Calculated properties

We ran r2SCAN meta-GGA on Ce_Mg-doped MgZnO₂ (Pmc2_1, 3.12% of Mg sites, 6.6×10^20 cm^-3) (ordered alloy, periodic array of neutral dopants, at the undoped r2SCAN lattice, no spin-orbit coupling) (remark: the same calculation in HSE06 missed its lab check) and found that its theoretical bandgap shift of the undoped host with the same number of added electrons and a uniform compensating background is -0.014 eV, its increase in the absorption threshold energy on adding the same number of electrons to the undoped host in jellium is 0.747 eV, its optical mass of the pristine host at the same free-electron density with compensating jellium is 0.438 m₀ and its bare plasma frequency ωp of the dopant-free host with equally many electrons in jellium is 1.44 eV.